Calculated properties

formula & system & functional & remark & thermochemical threshold at 0 K [eV] \\
\hline
the gas-phase dissociative electron attachment e⁻ + CoBr(CO) → CoBr⁻ + CO & - & B2GP-PLYP-D3(BJ)//ωB97X-D3(BJ) & not checked against measurements; a ground state's spin is unsure & 0.91 \\
I⁻ + MoI4⁺ ion-pair channel of gas-phase MoI5 under electron impact & - & ωB97M-V//ωB97X-D3(BJ) & not checked against measurements & 5.66 \\
gas-phase dissociative ionization e⁻ + Pt(cod) → Pt⁺ + cod + 2 e⁻ & cod: 1,5-cyclooctadiene & PBE0-D3(BJ)//ωB97X-D3(BJ) & not checked against measurements; includes a large, rough spin-orbit shift & 11.51 \\
gas-phase dissociative ionization e⁻ + Mg(OH)(OEt) → Mg(OH)⁺ + OEt + 2 e⁻ & - & B2GP-PLYP-D3(BJ)//ωB97X-D3(BJ) & not checked against measurements; a structure keeps a stray imaginary mode & 11.50 \\
gas-phase dissociative ionization e⁻ + GaMe2Cl → GaMeCl⁺ + CH3 + 2 e⁻ & - & B2GP-PLYP-D3(BJ)//ωB97X-D3(BJ) & not checked against measurements & 10.09 \\
Ru(CO)2⁺ + C2H4 + 2e⁻ channel in electron ionization of gas-phase Ru(C2H4)(CO)2 & - & ωB97M-V//ωB97X-D3(BJ) & not checked against measurements; unsure, as CCSD(T) disagrees & 8.71 \\
gas-phase electron-impact dissociative ionization B2Br4 + e⁻ → Br⁺ + BBr2BBr + 2e⁻ & parent molecule: diboron tetrabromide & CCSD(T)//ωB97X-D3(BJ) & not checked against measurements & 15.59 \\
gas-phase electron-impact dissociative ionization BH(NH3) + e⁻ → H⁺ + B(NH3) + 2e⁻ & - & ωB97M-V//ωB97X-D3(BJ) & not checked against measurements; a ground state's spin is unsure & 17.12 \\
dissociative electron ionisation of an isolated RuBr3 molecule into RuBr2⁺, atomic bromine and 2 outgoing electrons & - & PBE0-D3(BJ)//ωB97X-D3(BJ) & not checked against measurements; a ground state's spin is unsure & 11.29 \\
the gas-phase ion-pair formation e⁻ + GaH2(OSiMe3) → GaH(OSiMe3)⁺ (rearranged) + H⁻ + e⁻ & - & CCSD(T)//ωB97X-D3(BJ) & not checked against measurements & 9.49 \\
gas-phase ion-pair formation e⁻ + CuEt → Cu⁻ + C2H5⁺ + e⁻ & - & PBE0-D3(BJ)//ωB97X-D3(BJ) & not checked against measurements & 9.13 \\
the gas-phase ion-pair formation e⁻ + BOCl → BCl⁺ + O⁻ + e⁻ & - & ωB97M-V//ωB97X-D3(BJ) & not checked against measurements & 16.65 \\
dissociative electron ionisation of an isolated YCl2Br molecule into YClBr⁺, atomic chlorine and 2 outgoing electrons & - & CCSD(T)//ωB97X-D3(BJ) & not checked against measurements & 11.93 \\
gas-phase dissociative ionization e⁻ + InMeBr2 → InBr2⁺ + CH3 + 2 e⁻ & - & CCSD(T)//ωB97X-D3(BJ) & not checked against measurements & 10.43 \\
the gas-phase dissociative electron attachment e⁻ + Ru(NH3) → Ru⁻ + NH3 & - & B2GP-PLYP-D3(BJ)//ωB97X-D3(BJ) & not checked against measurements; a ground state's spin is unsure; an atom's spin-orbit lowering may be too small & -0.47 \\
gas-phase dissociative ionization e⁻ + GaMeBr → GaMe⁺ + Br + 2 e⁻ & - & CCSD(T)//ωB97X-D3(BJ) & not checked against measurements & 10.17 \\
dissociative electron ionisation of an isolated SiClI2 molecule into SiClI⁺, atomic iodine and 2 outgoing electrons & - & B2GP-PLYP-D3(BJ)//ωB97X-D3(BJ) & not checked against measurements & 10.53 \\
gas-phase DEA channel W(NH2)3 + e⁻ → W(NH2)2 + NH2⁻ & - & B2GP-PLYP-D3(BJ)//ωB97X-D3(BJ) & not checked against measurements; a ground state's spin is unsure & 3.55 \\
gas-phase dissociative electron attachment e⁻ + SiMe(CF3) → SiMe + CF3⁻ & - & PBE0-D3(BJ)//ωB97X-D3(BJ) & not checked against measurements & 1.44 \\
Br⁻ + SiFBrI⁺ ion-pair channel of gas-phase SiFBr2I under electron impact & - & CCSD(T)//ωB97X-D3(BJ) & not checked against measurements & 8.27 \\
the gas-phase dissociative ionization e⁻ + SiCl3Br → SiCl2Br + Cl⁺ + 2 e⁻ & - & B2GP-PLYP-D3(BJ)//ωB97X-D3(BJ) & not checked against measurements & 17.42 \\
the gas-phase dissociative ionization e⁻ + SiClI → SiCl⁺ + I + 2 e⁻ & - & ωB97M-V//ωB97X-D3(BJ) & not checked against measurements & 10.04 \\
gas-phase dissociative ionization e⁻ + RhCp(NCMe) → RhCp⁺ + MeCN + 2 e⁻ & NCMe: acetonitrile & ωB97M-V//ωB97X-D3(BJ) & not checked against measurements & 7.54 \\
electron-impact dissociative attachment of WF6 gas forming WF5 and F⁻ & - & ωB97M-V//ωB97X-D3(BJ) & not checked against measurements & 1.58 \\